Calculated properties

GGA-PBEsol predicts that a Ga_Zn center in ZnPdY (P31m) (1 in every 9 substituted) has a substitution energy of -0.55 eV.

DD-r²SCANH gives a Sn_Mg center in double perovskite La2MgGeO6 (1 in every 4 substituted) a calculated gap between filled and empty levels of 3.385 eV.

r²SCAN predicts that In3Hg2Li3Se3S5 (P1) has a transverse speed of sound in a polycrystal of 1.806 km/s and an elastic Debye temperature of 206.7 K.

HSE gives a LiCNS(0 1 0) slab (Pnma) (film thickness 9.1 Å) an ionization energy of 6.80 eV.

HSE gives a SrHOI(11-20) slab (P63mc) (film thickness 10.5 Å) a distance between the film's outermost nuclei of 9.731 Å and a shortest distance between two atoms of 0.960 Å.

HSE03 predicts that a Pd2Ca4N(1 0 0) slab (I4/mmm) (film thickness 11.7 Å) (remark: doubtful: the k-mesh, or the interpolation on it, may be too coarse) has a density of states within about 0.2 eV of the Fermi level of 0.373 states/eV per atom.

PET-OMat-S (machine-learned potential) gives Y4Ru2Ag (R-3m) an elastic constant C44 of 36.80 GPa, a Poisson's ratio (Hill average) of 0.352, a longitudinal speed of sound in a polycrystal of 4.085 km/s, a transverse speed of sound in a polycrystal of 1.952 km/s and an elastic Debye temperature of 228.4 K.

GGA-PBEsol predicts that the (110) surface of Ag4TeSe5 (I4/m) (12.3 Å film) has a work function of 4.77 eV.